First-principles data

Task: estimate the PET-MAD-S 1.6 (machine-learned potential) result for Ag2CuSbSe4 [I-42m].
Answer: formation energy -0.15 eV per atom

Q: What does r2SCAN meta-GGA give for LaZrC [Pmmn]?
A: The density of states within about 0.2 eV of the Fermi level is 0.817 states/eV per atom and the resistivity times mean free path, ρλ (mean over directions) is 17.78 10⁻¹⁶ Ω m².

Q: What does HSE06 hybrid DFT give for monoclinic MgCu$_2$SnTe$_3$Se [No. 8]?
A: The calculated smallest direct gap is 0.935 eV.

Q: What does vdW-DF2 give for trigonal MgHg$_5$S$_2$Te$_4$ [No. 156]?
A: The volume is 36.2 Å³ per atom.

Q: What does PET-OMat-S (machine-learned potential) give for rhombohedral RbBiSe$_2$ [No. 166]?
A: The volume is 33.0 Å³ per atom.

Q: What does HSE06+D3 give for trigonal Ca$_2$In$_2$S$_5$ [No. 164]?
A: The calculated band gap is 1.71 eV.

Task: estimate the r2SCAN meta-GGA result for monoclinic BeMgSe$_2$ [No. 5].
Answer: volume 21.5 Å³ per atom

Task: estimate the DFT (PBEsol) result for trigonal LaAl$_2$Si$_2$ [No. 164].
Answer: phonon-limited resistivity at 300 K 18.8 μΩ cm

Q: What does mBEEF give for trigonal Y$_2$AlGaW$_2$O$_{12}$ [No. 147] (remark: doubtful)?
A: The hole mass (harmonic mean over directions) is 2.318 m_e.

Task: estimate the HSE06 hybrid DFT result for orthorhombic LaGaOS$_2$ [No. 57].
Answer: volume 18.4 Å³ per atom

Task: estimate the DD-RSH-CAM result for rhombohedral YRbO$_2$ [No. 166].
Answer: calculated band gap 3.44 eV

Q: What does optB88-vdW give for monoclinic Nb$_4$TaW [No. 10] (remark: doubtful: it includes the strain energy of another functional's geometry)?
A: The energy of mixing from Nb2W and Nb2Ta in the I4/mmm structure is 6.471 meV/atom.

Task: estimate the PET-OMat-S (machine-learned potential) result for MoRu3Al2 [Cmmm].
Answer: lowest optical phonon at the zone centre (negative if imaginary) 115.6 cm⁻¹

Q: What does r2SCAN+SOC give for tetragonal AgHg$_2$GaS$_4$ [No. 121] (biaxial ε$_∥$ = +1%, (001) plane)?
A: The volume is 23.7 Å³ per atom.

Q: What does DFT (PBEsol) give for hexagonal KHIBr [No. 186]?
A: The transverse speed of sound in a polycrystal is 0.762 km/s and the elastic Debye temperature is 75.07 K.

Task: estimate the HSE06 hybrid DFT result for monoclinic Sc$_2$GaCu$_3$O$_6$ [No. 12].
Answer: calculated band gap 3.48 eV

Task: estimate the MVS result for hexagonal Sc$_3$Co [No. 194].
Answer: density of states within about 0.2 eV of the Fermi level 1.352 states/eV per atom

Q: What does optPBE-vdW give for Ti3Ni2Au3 [P-62m]?
A: The volume is 15.7 Å³ per atom.

Q: What does HSE06 hybrid DFT give for InGa3N4 [Pm]?
A: The volume is 12.3 Å³ per atom.

Task: estimate the HSE06 hybrid DFT result for In4Ga2P3As3 [P3m1] (at 2 GPa) (remark: without LO-TO splitting).
Answer: highest zone-center phonon 380 cm⁻¹

Q: What does HSE06+BSE give for tetragonal GaBF$_4$ [No. 121]?
A: The binding energy of the lowest direct exciton is 1.405 eV, the energy of the lowest bright exciton is 4.931 eV and the refractive index at 589 nm with excitons is 1.675.

Task: estimate the r2SCAN meta-GGA result for orthorhombic CsRbLi$_2$Zn$_2$O$_4$ [No. 21].
Answer: density 4.849 g/cm³, mean distance to the nearest neighbour 2.233 Å, lattice constant a 4.990 Å, lattice constant b 11.75 Å, lattice constant c 4.989 Å and mean distance from Rb to its 22 nearest neighbours 3.404 Å

Q: What does HSE06 hybrid DFT give for monoclinic MgC$_2$ [No. 12]?
A: The volume is 12.1 Å³ per atom.

Q: What does DFT (PBEsol) give for MgLa2SnO6 [R-3] (+1.6% uniaxial strain along [0001])?
A: The volume is 12.9 Å³ per atom.